We ran harmonic transition-state theory on optB88-vdW//rev-vdW-DF2 on the reaction Ru(tmm)(CO)3* → Ru(CH2C(CH)CH2)(CO)3* + H* on Ru(10-15) precovered with 11.8 H per nm² (1.69 nm² cell, tmm: trimethylenemethane) (remark: the same calculation in rev-vdW-DF2 missed its lab check on clean surfaces' barriers; a ligand is bound by another atom than usual; may be too fast, as any rise to the separated fragments isn't counted) and found that its log10 of the forward rate constant in s⁻¹ (200 °C) is 1.8, its log10 of the forward rate constant in s⁻¹ (300 °C) is 3.7 and its log10 of the forward rate constant in s⁻¹ (400 °C) is 5.1.